Computed values

[LDA] Hf1 Ni3 [Pm3̄m], on the lattice of HfIr3: mean Fermi velocity = 1.512 10⁵ m/s, largest spin moment on one atom = 0.000 μB
[mBEEF] Cu1 Ru1 Sc1 Zr1 [F4̄3m], on the lattice of ScZrRuIr (remark: doubtful): mean Fermi velocity = 4.690 10⁵ m/s
[vdW-DF-cx] As1 Tl1 [P4/nmm]: mean Fermi velocity = 6.347 10⁵ m/s
[optB88-vdW] MgLaSn2 [P4/mmm] (remark: doubtful): mean Fermi velocity = 6.338 10⁵ m/s
[WC] Cu3 Li1 [Pmm2], on the lattice of PdCu3 (remark: doubtful): mean Fermi velocity = 8.334 10⁵ m/s
[HISS] La1 Ni2 Si1 [R3̄m]: mean Fermi velocity = 6.148 10⁵ m/s
[r2SCAN] L12 Pt₃Ag [Pm3̄m], +1.6% uniaxial strain along [001], other dimensions held: mean Fermi velocity = 4.299 10⁵ m/s, energy relative to the unstrained cell = 3.375 meV/atom, uniaxial stress, positive in tension = 4.154 GPa
[r2SCAN+rVV10] Au2 Li1 Sn1 [Fm3̄m] (remark: doubtful): mean Fermi velocity = 11.16 10⁵ m/s
[WC] NiAs-type ScTe (remark: doubtful): mean Fermi velocity = 2.838 10⁵ m/s
[r2SCAN] Co2 Mo1 W1 [Cmmm] (remark: doubtful): mean Fermi velocity = 5.147 10⁵ m/s
[optB88-vdW] Al2 Nb1 Ti1 [Fm3̄m], on the lattice of TiNbRu2: mean Fermi velocity = 3.785 10⁵ m/s
[MS0] Ag3Cu [P4/mmm] (remark: doubtful): mean Fermi velocity = 10.35 10⁵ m/s